Calculated properties

| Compound | Space group | Functional | Remark | Energy relative to the composition-weighted average of VMo and VMn in their Pm-3m forms [meV atom⁻¹] |
|---|---|---|---|---|
| V2MnMo | P4/mmm | DFT (LDA) | doubtful: it includes the strain energy of another functional's geometry | 56.89 |